* Au5 Zn1 (space group Cmmm, no. 65), face: (1 3 1), rich: Au: r²SCAN surface energy of the most stable (131) termination in the Au-rich limit 0.83 J m-2